| Formula | Space group | System | Functional | Result |
|---|---|---|---|---|
| indium telluride (In$_2$Te) | P$\bar{3}$m1, No. 164 | - | PBEsol | calculated bandgap energy 0.0 eV |
| ordered Hf$_{0.25}$Zr$_{0.75}$O$_2$ | I$\bar{4}$2m, No. 121 | - | HSE06+BSE | binding energy E$_{bind}$ of the lowest momentum-direct exciton 0.344 eV; lowest dipole-allowed exciton energy 5.563 eV; n$_{BSE}$(589 nm) 2.266 |
| cadmium mercury zinc sulfide (CdHg$_3$ZnS$_5$) | R3m, No. 160 | at a pressure of 1.5 GPa | r²SCAN | atomic volume 24 Å3/atom |
| TiCuGaAl intermetallic | Pmmm, No. 47 | in the HfCuGaAl lattice | MS1 | DOS within ~0.2 eV of E$_F$ 0.481 states/eV per atom; average Fermi velocity 4.557 10⁵ m/s |
| LaYAl2 | Amm2 | - | LAK | DOS within ~0.2 eV of E$_F$ 0.665 states/eV per atom; average Fermi velocity 2.618 10⁵ m/s |
| scandium aluminum gallium nitride (Sc$_2$AlGaN$_4$) | C2/m, No. 12 | +2.4% (001) biaxial strain, out-of-plane dimension fixed | LDA | calculated bandgap energy 1.1 eV |
| Cd$_3$SSe$_2$ | P3m1, No. 156 | - | PET-OMat-S (machine-learned potential) | atomic volume 29 Å3/atom |
| Cs$_2$MoOF$_5$ | I4mm, No. 107 | - | PBEsol0 | net spin moment 0.1 μ_B/atom |